Calculated properties

## the (32-51) twin boundary in hcp Zr
DFT-PBEsol results
remark: not checked against measurements; may depend on the cell's size
ideal work of separation: 3.16 J/m^2

## Ge (diamond cubic) Σ17[001](530) STGB
DFT-PBEsol results
remark: not checked against measurements
ideal work of separation: 1.70 J/m^2